DFT results

Crystal	Symmetry	System	Functional	Remark	Static dielectric constant	experimental value
K2PbSnAs2	P3m1	-	GGA-PBEsol	doubtful	14.7	-
cubic cesium hexafluorotantalate	Fm-3m, no. 225	-	PBEsol+D3(BJ)-ATM	-	3.6	-
orthorhombic strontium carbonate	Ama2, no. 40	-	GGA-PBEsol	-	8.1	SrCO3 (strontianite, Pnma): static permittivity = 8.85 (at 1 MHz)
MgMoN2	P63/mmc	-	r²SCAN	-	15.2	-
tetragonal ZnCd3S4	I-42m, no. 121	-	r²SCAN	-	9.1	-
tolovkite (IrSbS)	P213	-	GGA-PBEsol	-	22.0	-
rhombohedral Sc2ZnGeO6	R3, no. 146	under +3.6% shear between [11-20] and [1-100]	GGA-PBEsol	-	19.3	-
MgHgF4	P4/mmm	-	GGA-PBEsol	-	12.1	-